{"compound": "α-cristobalite SiO2(101) with an F coverage of 4.9 nm⁻²", "system": "ligand transfer F* + Al(CH3)2(OCH3) → OCH3* + AlF(CH3)2, which hands OCH3 to a top Si atom (originally bonded to 3 O and 1 F), 1.63 nm² cell", "method": "ωB97M-V//r2SCAN+rVV10", "remark": "not checked against measurements", "initial-state adsorption energy E_ads (negative values indicate binding) [eV]": -1.27, "reaction energy ΔE = E(separated products) − E(separated reactants) [eV]": -0.36}
{"compound": "uncovered Ge(100)-p(2×2) with buckled surface dimers", "system": "reaction BCl3 → BCl2* + Cl* (dissociative adsorption), 1.28 nm² cell", "method": "r2SCAN+rVV10", "remark": "not checked against measurements", "binding energy before reaction (negative if bound) [eV]": -0.99, "reaction energy relative to the separated reactants [eV]": -1.31, "energy of reaction from isolated reactants to product, at the best site identified [eV]": -1.49}
{"compound": "bare Si(100), with buckled dimers (p(2×2))", "system": "reaction SiMe3(NHSiMe3) → SiMe3* + NHSiMe3* (dissociative adsorption), 1.18 nm² cell", "method": "r2SCAN+rVV10", "remark": "not checked against measurements", "initial-state adsorption energy ΔE_ads (negative if energetically favourable) [eV]": -1.09, "reaction energy relative to the separated reactants [eV]": -2.58}
{"compound": "β-Si3N4(0001) slab with 6.0 NH2 and 6.0 NH surface sites per nm²", "system": "reaction NH2* + H2O2 → OOH* + NH3 (surface group's replacement), 1.50 nm² cell", "method": "r2SCAN+rVV10", "remark": "not checked against measurements", "initial-state adsorption energy ΔE_ads (negative if energetically favourable) [eV]": -0.72, "reaction energy after byproduct desorption, relative to the separated reactants [eV]": -0.44, "reaction energy ΔE at the best site sampled, with reactants and products at infinite separation [eV]": -0.76, "reaction energy from isolated reactants to adsorbed products (before desorption) [eV]": -0.76, "energy of desorption of the volatile reaction product [eV]": 0.32}